formula, space group, case, theory, remark, result
KIn3Br4, Cmmm, -, DFT-PBEsol, doubtful, mean electronic relative permittivity 5.519; long-wavelength refractive index (mean over directions) 2.349
Na2InPS4, I-42m, -, DFT-r2SCAN, -, mean electronic relative permittivity 4.966; long-wavelength refractive index (mean over directions) 2.228; birefringence (extraordinary less ordinary index) 0.150
Ba3SrTa2O9, P-3m1, "+2% biaxial strain in the (0001) plane, other dimensions held", EV93, -, mean electronic relative permittivity 4.179; long-wavelength refractive index (mean over directions) 2.044; birefringence (extraordinary less ordinary index) -0.079
CdMgSSe, R3m, -0.75% biaxial strain in the (0001) plane, DFT-PBEsol, doubtful, mean electronic relative permittivity 5.638; long-wavelength refractive index (mean over directions) 2.374
NaLi2I3Br6, C2/m, -, DFT-PBEsol, doubtful, mean electronic relative permittivity 4.857; long-wavelength refractive index (mean over directions) 2.204
Ca4Mg2SSe5, C2/m, -, DFT-PBEsol, -, mean electronic relative permittivity 6.012; long-wavelength refractive index (mean over directions) 2.452
Sc2SSe2, C2/m, -, DFT-PBEsol, doubtful, mean electronic relative permittivity 10.16; mean lattice thermal conductivity at 300 K 4.930 W/(m K); mean lattice thermal conductivity at 300 K with a single isotope of each element 5.006 W/(m K); long-wavelength refractive index (mean over directions) 3.187
Sc2ZnSnO6, R3, -, HLE16, -, mean electronic relative permittivity 4.156; long-wavelength refractive index (mean over directions) 2.039; birefringence (extraordinary less ordinary index) -0.055
Sr4Y3Sc5O16, Pm, -, r2SCAN+D3(BJ)-ATM, -, mean electronic relative permittivity 4.065; long-wavelength refractive index (mean over directions) 2.016
Ba3Y4O9, R3, -, DFT-PBEsol, -, mean electronic relative permittivity 4.269; long-wavelength refractive index (mean over directions) 2.066; birefringence (extraordinary less ordinary index) 0.016
B4AsP3, Cm, -, DFT-r2SCAN, -, mean electronic relative permittivity 8.817; long-wavelength refractive index (mean over directions) 2.969
CsK4CuO2S, P4/mmm, -, DFT-PBEsol, doubtful, mean electronic relative permittivity 3.369; long-wavelength refractive index (mean over directions) 1.836
AuGeAs, R3m, -, DFT-PBEsol, doubtful, mean electronic relative permittivity 14.05; long-wavelength refractive index (mean over directions) 3.749
Cs2CdSe2, Ibam, -, DFT-PBEsol, -, mean electronic relative permittivity 4.519; long-wavelength refractive index (mean over directions) 2.126
SnC, P4_2/mnm, -0.5% uniaxial strain along [001], DFT-PBEsol, doubtful, mean electronic relative permittivity 9.493; long-wavelength refractive index (mean over directions) 3.081
CsCuClBr, Cmcm, -, DFT-r2SCAN, -, mean electronic relative permittivity 3.395; long-wavelength refractive index (mean over directions) 1.843
Cu3InRh2O6, C2/m, -, DFT-PBEsol, doubtful, mean electronic relative permittivity 9.415; long-wavelength refractive index (mean over directions) 3.068
NaLi3Zr2Se6, C2, -, DFT-r2SCAN, -, mean electronic relative permittivity 7.303; long-wavelength refractive index (mean over directions) 2.702
Ca2CdZn3Se6, P3m1, -, DFT-r2SCAN, -, mean electronic relative permittivity 5.417; long-wavelength refractive index (mean over directions) 2.327
MgInAlSe4, I-4, -, r2SCAN+D4, -, mean electronic relative permittivity 5.370; long-wavelength refractive index (mean over directions) 2.317; birefringence (extraordinary less ordinary index) 0.037
Ag2ZnSiSe3S, P1, -, DFT-PBEsol, doubtful, mean electronic relative permittivity 8.226; long-wavelength refractive index (mean over directions) 2.868
SbAsN6, R3, +0.5% uniaxial strain along [11-20], DFT-r2SCAN, doubtful, mean electronic relative permittivity 8.907; long-wavelength refractive index (mean over directions) 2.985
ZnCd2S3, Cmc2_1, -, SG4, -, mean electronic relative permittivity 6.126; long-wavelength refractive index (mean over directions) 2.475
K2NaIrH6, Fm-3m, -, DFT-r2SCAN, -, mean electronic relative permittivity 3.220; long-wavelength refractive index (mean over directions) 1.794; birefringence (extraordinary less ordinary index) 0.000
NaYSeTe, I212121, +1.6% biaxial strain in the (001) plane, r2SCAN+D3(BJ)-ATM, -, mean electronic relative permittivity 5.136; long-wavelength refractive index (mean over directions) 2.266
Cs3SbTe3, R3m, -, DFT-PBEsol, doubtful, mean electronic relative permittivity 5.464; long-wavelength refractive index (mean over directions) 2.338
Sr6SSe3Te2, C2/m, -, DFT-PBEsol, -, mean electronic relative permittivity 5.638; long-wavelength refractive index (mean over directions) 2.374
ScBiV2O8, I-4m2, -, DFT-PBEsol, -, mean electronic relative permittivity 5.577; long-wavelength refractive index (mean over directions) 2.362; birefringence (extraordinary less ordinary index) 0.273
La3Tl3S3Te2Se, Cm, -, DFT-PBEsol, -, mean electronic relative permittivity 8.466; long-wavelength refractive index (mean over directions) 2.909
CsRb2KH4, P4/mmm, -, r2SCAN+D3(BJ), -, mean electronic relative permittivity 2.714; long-wavelength refractive index (mean over directions) 1.647; birefringence (extraordinary less ordinary index) 0.004
Sc2S2O6ClF, Pm, -, DFT-PBEsol, -, mean electronic relative permittivity 3.243; long-wavelength refractive index (mean over directions) 1.801
Ag2ZnSiS4, I-4, -, DFT-PBEsol, -, mean electronic relative permittivity 6.936; long-wavelength refractive index (mean over directions) 2.634; birefringence (extraordinary less ordinary index) -0.070